Calculated properties

PBEsol predicts that SrTiNi2As2 (R3m, #160) has an electronic density of states near the Fermi level (within about 0.2 eV) of 0.348 states/eV per atom.

WC gives Fe5W3 (Im-3m, #229) (lattice parameters set to Mo5W3 values) an electronic density of states near the Fermi level (within about 0.2 eV) of 0.997 states/eV per atom, a spin polarisation near the Fermi level of 33.33 % and a largest on-site spin moment of 2.831 Bohr magnetons.